{"formula": "Nb7Co6 mu phase", "xc": "r2SCAN", "computed band gap [eV]": 0.00}
{"formula": "cassiterite (SnO2)", "case": "biaxially strained by +1.2% in the (001) plane", "xc": "PBE", "computed band gap [eV]": 0.88, "experimental value": "unstrained SnO2 (rutile, P42/mnm): band gap 3.6 eV (single crystal)"}